Calculated properties

Within DFT-PBEsol, a neutral Y-on-Te antisite in Y6RhTe2 in P31m (27-atom cell) is found to have a density of states N(E) averaged over approximately E_F ± 0.4 eV of 0.996 states/eV per atom.
The point defect Vac_{Ba}× in tetragonal BaRhPtIn2 in P4/nmm (30-atom supercell, referenced to the pure elements) was studied in DFT (LDA) (remark: doubtful: it includes the strain energy of another functional's geometry), where its E_f equals 4.43 eV.
Within DFT-PBEsol, the (110) surface plane of tetragonal WVO4 in I41md (7.1-Å-thick slab) is found to have a vacuum work function of 5.08 eV.
orthorhombic Ni5AlIn2 in Cmmm was studied in MACE-MPA-0 (machine-learned potential), where its mean atomic volume equals 13.5 Å^3/atom.
orthorhombic YSc2InN4 in Cmmm was studied in GW (G₀W₀@PBEsol), where its calculated widest DOS gap near the Fermi level E_F equals 1.653 eV and its calculated energy gap between occupied and unoccupied states equals 1.653 eV.
Within hybrid DFT (HSE06), the point defect Se_{O} (site 1 of 2) in orthorhombic SiO2 in Ibam (sublattice concentration 1/36) is found to have a calculated widest DOS gap near the Fermi level E_F of 5.620 eV and a calculated energy gap between occupied and unoccupied states of 5.620 eV. Measurements on undoped SiO2 (hexagonal, P3121) find a band gap of 8.9 eV (direct).
Within PBE0, the point defect La_{Ru}× in double perovskite LiLa2RuO6 (supercell of 40 atoms) (remark: not the ground state) is found to have a calculated widest DOS gap near the Fermi level E_F of 1.680 eV, a calculated energy gap between occupied and unoccupied states of 0.778 eV, a total spin moment per cell of 7 μB and a highest spin magnetic moment among all atomic sites of 1.785 μB.
Within hybrid DFT (HSE06), the (0001) surface of Cr3C2 in R-3c (6.8 Å film) (remark: doubtful: it includes the strain energy of another functional's geometry) is found to have an E_surf of 2.73 J/m².
monoclinic Li3PSO3 in Cm was studied in MACE-MPA-0 (machine-learned potential) (remark: doubtful: the cell and its end members may not have kept one structure), where its E_mix (ref. Li3PO4 and Li3PS4, both I-42m) equals 59.03 meV per atom.
Within GAM, the (101) surface of Tl2SeBr6 in I4/m (5.9 Å film) is found to have a calculated band gap E_g of 2.07 eV.
Within optB88-vdW, the point defect Lu_{Mo} (site 1 of 2) in hexagonal MoN in P63/mmc (25% Lu doping) (remark: doubtful: the average over energy may be far from the value at the Fermi level itself, and can even change the other way) is found to have a density of states N(E) averaged over approximately E_F ± 0.4 eV of 0.351 states/eV per atom.
Within HSE06+D3, a sheet of TiSn3S7Se in Pm (1 layer) is found to have a cleavage energy E_cl of 0.22 J/m².
Within DFT (LDA), HfSiO4 in I41/amd is found to have a calculated widest DOS gap near the Fermi level E_F of 5.065 eV and a calculated energy gap between occupied and unoccupied states of 5.065 eV. In experiments on HfSiO4 (amorphous), the band gap is 6.0 eV.
Within DFT-PBEsol, the (11-20) surface plane of rhombohedral Ir in R-3m (10.8-Å-thick slab) is found to have an E_surf of 3.29 J/m².
orthorhombic Ca2CuNiSi4 in Imm2 was studied in DFT-PBEsol, where its mean atomic volume equals 17.3 Å^3/atom.
The (110) surface plane of tetragonal NbWO4 in I41md (7.3-Å-thick slab) was studied in HISS, where its vacuum work function equals 4.86 eV.
Within r2SCAN+D3(BJ), V2Se in P4/nmm is found to have a mean atomic volume of 15.5 Å^3/atom.
Within DFT (r2SCAN), the (100) surface plane of orthorhombic CoNi5 in Cmmm (10.4-Å-thick slab) is found to have a vacuum work function of 4.83 eV.
triclinic RuCo3Ni2Cu2 in P-1 was studied in DFT (r2SCAN), where its mean atomic volume equals 11.5 Å^3/atom.
Within hybrid DFT (HSE06), a neutral Ni-on-Si antisite (site 1 of 3) in Ca2Pt3NiSi4 in P-4m2 (30-atom cell) is found to have a density of states N(E) averaged over approximately E_F ± 0.4 eV of 0.421 states/eV per atom.
The point defect Sb_{P} in orthorhombic RbPS3 in Immm (sublattice concentration 1/8) was studied in DFT (LDA) (remark: doubtful: it includes the strain energy of another functional's geometry), where its substitution energy E_sub equals 1.43 eV.
Within rVV10, Pb substituting for In (site 4 of 8) in In4TeSe2S in Pm (1 in 16) is found to have a substitution energy E_sub of 1.03 eV.
Within r2SCAN+rVV10, tetragonal Ru5Pt4 in I4/mmm is found to have a density of states N(E) averaged over approximately E_F ± 0.4 eV of 0.909 states/eV per atom.
The (10-11) surface of Au3Cu in P63/mmc (10.1 Å film) was studied in DFT (r2SCAN), where its vacuum work function equals 4.79 eV.